DFT results

According to r2SCAN with HSE06 band edges, Li in an interstitial position in O4SiZr in No. 141 (μ_i = μ_i(pure element) for every species) (remark: a lower state may be missing; not checked against measurements) has a ΔH_f (E_F = E_VBM + E_g/2) of -1.35 eV and a preferred defect charge q with the electron chemical potential at mid-gap of 1 e.
According to r2SCAN+rVV10 with HSE06 band edges, Ar in an interstitial position in 2H-MoS2 (μ_i = μ_i(pure element) for every species) (remark: a lower state may be missing; not converged with the cell's size; not checked against measurements) has a ΔH_f (E_F = E_VBM + E_g/2) of 3.85 eV and a preferred defect charge q with the electron chemical potential at mid-gap of 0.00 e.
At the r2SCAN with HSE06 band edges level, a Gd atom occupying a Si lattice site in 4H-CSi in No. 186 (substitutional 2a site bonded to 4 C, mean bond length at the site 1.88 Å, atoms exchanged with the pure elemental phases) (remark: not converged with the cell's size; the guest's 4f shell is frozen; not checked against measurements) shows a ΔH_f (E_F = E_VBM + E_g/2) of 3.92 eV and a preferred defect charge q with the electron chemical potential at mid-gap of -1 e.
At the r2SCAN with HSE06 band edges level, Fe in an interstitial position in c-BP (μ_i = μ_i(pure element) for every species) (remark: a lower state may be missing; not checked against measurements) shows a ΔH_f (E_F = E_VBM + E_g/2) of 3.33 eV and a preferred defect charge q with the electron chemical potential at mid-gap of 0.00 e.